{"compound": "Au2FeCoF12 (gold iron cobalt fluoride)", "space_group": "No. 2", "method": "r2SCAN+rVV10", "Fe–neighbour distance averaged over the 2 closest atoms [Å]": 1.807}
{"compound": "Hf5Si3 (hafnium silicide)", "space_group": "No. 193", "method": "LDA+SOC", "D(E) averaged from about 0.4 eV below to about 0.4 eV above EF [states/eV per atom]": 0.520}
{"compound": "SrNi2Ga2 intermetallic", "system": "thin (001)-oriented layer, about 9 Å thick (on the ordered crystal's own axes), with Pt for the outermost Ni", "method": "HSE06 hybrid DFT", "D(E) averaged from about 0.2 eV below to about 0.2 eV above EF [states/eV per atom]": 0.364}
{"compound": "TaPdCu4 intermetallic", "space_group": "No. 216", "system": "platinum substituting for palladium, 1 in 4", "method": "r2SCAN meta-GGA", "D(E) averaged from about 0.4 eV below to about 0.4 eV above EF [states/eV per atom]": 0.439}
{"compound": "zincblende ZnPo", "system": "(110) facet, 15.5 Å film", "method": "HISS", "ionization potential (IP) [eV]": 5.34}
{"compound": "TiNbAlN", "space_group": "P-6m2", "system": "(11-20) surface, 7.5 Å film", "method": "r2SCAN meta-GGA", "mean nearest-neighbor separation [Å]": 2.217, "vertical distance between the film's topmost and bottommost nuclei [Å]": 5.965, "minimum interatomic distance [Å]": 1.924}
{"compound": "AlVO4 (aluminum vanadium oxide)", "space_group": "No. 13", "system": "neutral oxygen vacancy (next to 2 Al and 1 V), 24-atom cell, from the pure elements", "method": "HSE06 hybrid DFT", "E_form [eV]": 2.65}
{"compound": "HfSi2C3", "space_group": "No. 44", "system": "(100) facet, 4.8 Å film", "method": "r2SCAN+D3(BJ)", "CBM depth below vacuum [eV]": 4.18}
{"compound": "In4GeSb2Se", "space_group": "Fmm2", "method": "r2SCAN+D3(BJ)-ATM", "theoretical bandgap energy [eV]": 0.00}
{"compound": "HgZnTe2 (mercury zinc telluride)", "space_group": "No. 33", "system": "(100) facet, 11.5 Å film", "method": "vdW-DF-C09", "ionization potential (IP) [eV]": 5.17}
{"compound": "Hg3Zn3SeTe5", "space_group": "No. 6", "system": "copper substituting for mercury (site 3 of 3), 1 in 6", "method": "SevenNet-0+D3(BJ) (machine-learned potential)", "substitution energy E_sub [eV]": 0.21}
{"compound": "Zr3Te (zirconium telluride)", "space_group": "No. 123", "system": "selenium substituting for tellurium, 1 in 8", "method": "v2-sregTM", "D(E) averaged from about 0.4 eV below to about 0.4 eV above EF [states/eV per atom]": 0.908}